DFT results

[LDA on r2SCAN+rVV10 geometries] isolated slab with 3 metal-atom layers built from bulk P42/nmc Hf₀.₅Zr₀.₅O₂ in the (101) orientation, indexed on a 3.6 × 3.6 × 5.2 Å cell, Hf and Zr in alternate planes, with 4 H2O taken up on each face per 45 Å² cell (remark: not checked against measurements): bulk energy of the parent phase with respect to monoclinic P21/c bulk = 84.7 meV per cation
[one-shot HSE06 on r2SCAN+rVV10 orbitals and geometries] free-standing (011) slab of polar orthorhombic (Pca21) ZrO₂ with 8 cation layers, polar axis c, 1×2 cell, with 1 × (OH⁻ added on the positive face and H⁺ added on the negative face) per 76 Å² cell (remark: not checked against measurements): bulk energy of the parent phase with respect to monoclinic P21/c bulk = 62.4 meV per cation
[r2SCAN+rVV10] a free-standing (112) film of 8 cation layers cut from tetragonal (P42/nmc) HfO2, indexed on a 3.6 × 3.6 × 5.2 Å cell, in-plane lattice relaxed, with areas as cut, bare (remark: not checked against measurements): bulk energy of the parent phase with respect to monoclinic P21/c bulk = 127.8 meV per cation